compound	space group	theory	result
CaPtZn	No. 194	r2SCAN	unsigned quadrupole coupling constant (QCC) of Zn 28.5 MHz; highest nuclear quadrupole resonance frequency of zinc 8.54 MHz
Nb4InB2S	No. 187	r2SCAN	(ρλ)_max (worst transport axis) 23.1 ×10⁻¹⁶ Ω m²
HgInZrI6	No. 149	r²SCAN+rVV10	total magnetic moment per atom 0.00 μB per atom
Y3Sc2Cu3	Immm	r2SCAN	mean Y Bader volume 17.8 Å3; mean Sc Bader volume 17.7 Å3; mean Cu Bader volume 27.0 Å3
C18H16	No. 14	r²SCAN+rVV10	mean net atomic charge of C from Bader analysis -0.05 e; mean net atomic charge of H from Bader analysis 0.05 e
Zr2Cu5Al	No. 55	r2SCAN	unsigned quadrupole coupling constant (QCC) of Al 8.20 MHz; highest nuclear quadrupole resonance frequency of aluminum 2.42 MHz
Ba4CaLa3Te8	No. 166	r²SCAN+rVV10	mean Ba Bader volume 29.3 Å3; mean Ca Bader volume 15.4 Å3; mean La Bader volume 25.0 Å3; mean Te Bader volume 49.1 Å3
RbRh(SeO4)2	R-3	r2SCAN	mean Rb Bader volume 27.5 Å3; mean Rh Bader volume 11.6 Å3; mean Se Bader volume 8.5 Å3; mean O Bader volume 15.2 Å3
Rb5ZnO2Te	No. 123	r²SCAN+rVV10	mean atomic volume 33.3 Å³/atom
Ba5Cr3O12F	No. 173	r²SCAN+U shifted to the HSE06 gap	calculated E_onset − E_g 0.03 eV; direct optical absorption onset E_onset at 10 μm⁻¹ 2.54 eV; direct-transition absorption coefficient α(589 nm) 0.00 per μm; ideal PCE at 0.5 μm absorber thickness (direct transitions only) 7.7 %
C14H16CoN6O4S2	No. 2	r²SCAN+rVV10	Curie–Weiss temperature -0.33 K
NaLi2PaS4	No. 10	r2SCAN	mean Na Bader volume 8.5 Å3; mean Li Bader volume 4.0 Å3; mean Pa Bader volume 18.6 Å3; mean S Bader volume 32.1 Å3